Simulation summary

LAK on r²SCAN geometries run on bulk ZnSe (F-43m) in which 3.12% of the selenium sites are occupied by arsenic (impurity density 6.9×10²⁰ cm⁻³), periodically doped with neutral impurities, r2SCAN cell parameters from before doping, excluding SOC (remark: not checked against measurements; the mass is rough, as the band is strongly mixed) finished: relative band velocity at E_F (doped/undoped, with the dopant-array band-folding correction) = 0.96
r²SCAN+rVV10 run on Q³ α-cristobalite SiO2(101) surface (4.9 SiOH nm⁻²), band of the Si-O stretch of OH bonded to Si (mixed with the bend of OH bonded to Si; motion of the slab's own bonds; 5 modes per cell) at the reacting site before the step Y-O-H* + HfCl4 → Y-O-HfCl3* + HCl (earlier: YCp3 binds at O-H and loses Cp as CpH, then H2O replaces the grafted group's Cp with OH, releasing CpH (twice)), supercell cross-section 1.6 nm² (remark: such values missed their lab check in r2SCAN+rVV10; one OH had gained or lost an atom beforehand, which the equation doesn't show; noisy force constants) finished: harmonic vibrational frequency (intensity-weighted average) = 916 cm⁻¹, harmonic wavenumber with deuterium substituted for hydrogen = 874 cm⁻¹
DFT-HSE06 run on As vacancy near where Al2O3 meets the cation-terminated (001) face of In0.5Ga0.5As, 4.9 Å into the In0.5Ga0.5As from interface 1, the upper cation-terminated (001) face of In0.5Ga0.5As against Al2O3, at a site bonded to 2 Ga + 2 In, Fermi level at the VBM of In0.5Ga0.5As, against grey As (remark: one site in one model; not converged with the cell's size; not checked against measurements) finished: formation energy of the defect with charge q = +3 = 2.67 eV, formation energy of the defect with charge q = +2 = 2.70 eV
DFT-r2SCAN run on non-crystalline In–Ga–Zn oxide with [In]:[Ga]:[Zn] = 3:2:1, O atom (bonded to 3 In, 1 Ga and 1 Zn; 3.91 Å from the defect) at interstitial H (charge +1; as a hydroxyl; nearest metals Zn at 2.3 Å, Ga at 2.4 Å, In at 2.6 Å, Ga at 3.0 Å and In at 3.0 Å) (remark: not checked against measurements; a learned potential made the glass; without the cell's charged background, about 0.2 eV higher per unit of positive charge; with the core hole its sign may differ) finished: O 1s binding energy shift without final-state effects, relative to the O average in the defect-free film = 0.45 eV, ΔE_B(O 1s, initial state) with respect to the same site in the defect-free cell = -0.05 eV